Computed values

Calculations on oxygen on Rh(111), after 10 L of O2 at 450 K with BEEF-vdW (VASP) yield an adsorption energy of the last O atoms of -1.22 eV and a mean O adsorption energy of -1.62 eV.

With r²SCAN (VASP, relaxed), we obtain for the Al-doped a-Ti0.50(Si,Ge)0.50/Si0.5Ge0.5 contact (sample 9, dopant on Ge site 3 in plane 5, with 3 Ge and 1 Si neighbors) a segregation energy from the bulk of -0.274 eV, a shift of the electron barrier of 1.00 eV and a volume added by the dopant of -2.25 Å³.

With PET-MAD (a learned potential), we obtain for a Ru (11-22) GB with O segregated to interstitial site 2 and C to interstitial site 3 a segregation energy per defect of -0.901 eV, a boundary energy of -0.683 J/m² and an excess volume of 0.535 Å.

With HSE06 (VASP, on relaxed structures, test path: True), we obtain for Si migration along O-Si⁴⁺-O at the Si(111)/SiO2 interface under -1.0% strain (model A, around site 28, Si-O-Si angles 148° and 127°) a formation energy relative to the atom in crystalline Si of 3.16 eV and a migration barrier of 1.90 eV.

With CCSD(T) at the basis limit, we obtain for H3C-SiH3 bond activation by insertion of Al(NH2) an insertion barrier of 151.88 kJ/mol, a reaction energy of -95.62 kJ/mol and a singlet-triplet gap of the attacker of 251.27 kJ/mol.

Calculations on a Σ17(530) grain boundary in Cu, second form, with S in hole 1 with PET-MAD (a learned potential) yield a segregation energy per defect of -1.03 eV, a boundary energy of 0.833 J/m² and an excess volume of 0.670 Å.

With r²SCAN (VASP, relaxed), we obtain for interface sample 1 of amorphous Ti0.62(Si,Ge)0.38 on Si0.5Ge0.5 with the Si atom at site 4 in layer 1 (2 Ti and 3 Ge neighbours) replaced by P a segregation energy from the bulk of -1.11 eV, a shift of the electron barrier of -0.181 eV and a volume added by the dopant of -0.688 Å³.

With r²SCAN (VASP, relaxed, force limit: 0.01), we obtain for substitutional As on Si site 1 of plane 2, with 4 Si nearest neighbors, in sample 15 of an amorphous Ti0.50Si0.50 contact to Si a segregation energy from the bulk of -0.413 eV, a shift of the electron barrier of -0.274 eV and a volume added by the dopant of 2.41 Å³.